Co1 Ga3 Ti2 V4 [R-3m, no. 166]; r²SCAN; rigidity modulus 57 GPa; Young modulus 149 GPa
Al1 B2 Ir5 Sc2 [P4/mbm, no. 127]; r²SCAN; rigidity modulus 139 GPa; Young modulus 353 GPa
CaF2 [Fm-3m]; r²SCAN; rigidity modulus 44 GPa; Young modulus 114 GPa [measured: shear modulus = 40.9 GPa (polycrystal), Young's modulus = 96 GPa]
ZrTa3Fe7Co [P3m1]; r²SCAN; rigidity modulus 89 GPa; Young modulus 228 GPa
Na1 Ni4 O8 [C2/m, no. 12]; r²SCAN; rigidity modulus 67 GPa; Young modulus 174 GPa
Ba1 O8 Te2 Tl2 [R-3m, no. 166]; r²SCAN; rigidity modulus 7 GPa; Young modulus 21 GPa
Nb3 Se6 Te2 Ti1 V1 [P63/mmc, no. 194]; PBEsol; rigidity modulus 55 GPa; Young modulus 134 GPa
B6 Be2 O11 [P1, no. 1]; r²SCAN; rigidity modulus 171 GPa; Young modulus 421 GPa
N3 Pt1 Ti4 [R-3m, no. 166]; r²SCAN; rigidity modulus 114.6 GPa; Young modulus 299 GPa
Na4Mn3SiO7 [P3]; r²SCAN+U; rigidity modulus 20 GPa; Young modulus 52 GPa
Ti8Fe16AlSi7 [Fm-3m]; r²SCAN; rigidity modulus 162 GPa; Young modulus 398 GPa
Nb2Fe [I4/mmm]; r²SCAN; rigidity modulus 54 GPa; Young modulus 147 GPa
Cu2 F8 Na1 Sc1 [C2/m, no. 12]; r²SCAN+U; rigidity modulus 29 GPa; Young modulus 74 GPa
YFeCo4 [F-43m]; r²SCAN; rigidity modulus 8 GPa; Young modulus 23 GPa
Al1 O4 Os1 [C2/m, no. 12]; r²SCAN; rigidity modulus 127 GPa; Young modulus 322 GPa
Cd1 Hf2 O5 [Cc, no. 9]; r²SCAN; rigidity modulus 57 GPa; Young modulus 155 GPa
Cu2 O5 Y2 [P21/m, no. 11]; r²SCAN+U; rigidity modulus 49 GPa; Young modulus 130 GPa
Ba1 Mg1 Pb1 [P4/nmm, no. 129]; r²SCAN; rigidity modulus 21 GPa; Young modulus 51 GPa
Ba3 Fe2 Ge1 O5 P1 Sc2 [I4mm, no. 107]; r²SCAN; rigidity modulus 52 GPa; Young modulus 130 GPa
CaCu2O3 [Pmmn]; r²SCAN+U; rigidity modulus 34 GPa; Young modulus 86 GPa
CaAuBi [F-43m]; r²SCAN+rVV10; rigidity modulus 29 GPa; Young modulus 75 GPa
Ca2 Fe3 Ge4 Ir1 [P1, no. 1]; r²SCAN; rigidity modulus 53 GPa; Young modulus 134 GPa
N1 O2 Sc1 Zr1 [Ibca, no. 73]; r²SCAN+rVV10; rigidity modulus 91 GPa; Young modulus 236 GPa
As2 Mo1 Nb1 [P21/m, no. 11]; r²SCAN; rigidity modulus 82 GPa; Young modulus 211 GPa